Calculated properties

We ran PBE+D3 on TlCuSe2 (I-42d) and found that its lattice constant a is 5.877 Å and its lattice constant c is 11.835 Å. In the lab, it shows a = 5.844, c = 11.65 Å (chalcopyrite, 298 K, low-temperature form).